Computed values

When Ga6SnTe10 (C2) is calculated with DD-r2SCANH with spin-orbit coupling, the DD-r²SCANH direct–fundamental gap difference E_g,dir − E_g is 0.10 eV. We ran r2SCANh on NaTaS5 (P21/c, #14) and found that its volume is 21.9 Å3/atom. We ran HSE06 with spin-orbit coupling where it matters, averaged at 300 K, over all directions on SrZn2O3 (Cmc21, #36) and found that its avg. m_h* at the HSE06 level is 2.03 m₀. When Ca2WO5 (P21/c, #14) is calculated with HSE06, the computed VBM–CBM gap is 4.22 eV.